DFT results

At the r²SCAN on HSE06 geometries level, the Mg_C–C_i pair in diamond (C) (charge -1, spin 1/2, about Cs symmetry, nucleus: C with 4 C at 1.46 to 1.59 Å, 2.22 Å from the atom with the most spin, mean of 2 alike) (remark: in a test radical the isotropic part was over 25% off the all-electron value) shows an isotropic ¹³C hyperfine coupling a of 68.1 MHz and an axial ¹³C hyperfine coupling b (A∥ = a + 2b) of 5.86 MHz. According to r²SCAN on HSE06 geometries, gallium incorporated on the silicon sublattice paired with vanadium incorporated on the silicon sublattice in 4H-SiC (P63mc) (4H polytype, charge -1, spin 1/2, on the hexagonal site of Si and the quasi-cubic site of Si, about Cs symmetry, nucleus: C with 2 Si at 1.84 Å, 1 V at 1.92 Å and 1 Ga at 2.02 Å, 1.92 Å from the atom with the most spin) (remark: in a test radical the isotropic part was over 25% off the all-electron value) has an isotropic ¹³C hyperfine coupling a of -21.4 MHz and an axial ¹³C hyperfine coupling b (A∥ = a + 2b) of -2.45 MHz.